DFT results

[LDA] YAuSi in #187, (11-20)-oriented surface, 6.4-Å-thick slab: density of states within about 0.2 eV of the Fermi energy = 0.607 states/eV per atom